Calculated properties

- cubic NbSrKPO$_6$ in F$\bar{4}$3m: PBEsol DOS within ~0.2 eV of E$_F$ 0.374 states/eV per atom
- tetragonal Hg$_3$CdBr$_8$ in P$\bar{4}$2m, biaxially strained by +1% in the (001) plane: PBE0@PBE calculated electronic band gap 3.32 eV
- Zr9Cr4Si in P63/mmc: PBE maximum atom-resolved spin moment 0.000 μ_B
- tetragonal Ni$_3$Co$_3$FeMn in P$\bar{4}$m2: revTPSS magnetization M 1.56 μB per atom